Calculated properties

orthorhombic antimony selenide, Rh_Sb center, on the 4c site with 5 Se neighbours at a mean 2.84 Å by hybrid DFT (HSE06) (remark: this charge state isn't settled) → shortest Rh–Se separation, defect charge +2 2.43 Å, magnitude of the Rh displacement from its lattice site for defect charge +2 0.39 Å, shortest Rh–Se separation, defect charge 0 2.36 Å, magnitude of the Rh displacement from its lattice site for defect charge 0 0.29 Å, shortest Rh–Se separation, defect charge -1 2.51 Å, magnitude of the Rh displacement from its lattice site for defect charge -1 0.28 Å